Simulation summary

Within r²SCAN, the (111) surface of AuAg3In8 in Pm-3m (11.4 Å film) (remark: doubtful) is found to have a DOS near EF (about ±0.2 eV) of 0.279 states/eV per atom.
Within HSE06, the (101) surface of Hf5AlPb2 in I4/mcm (12.3 Å film) is found to have a DOS near EF (about ±0.2 eV) of 0.635 states/eV per atom.